First-principles data

Sr2Zn3Ga5 (P-4m2), neutral Sr vacancy, 30-atom cell, from the pure elements
functional: PET-MAD-S 1.6 (machine-learned potential)
defect formation energy: 3.25 eV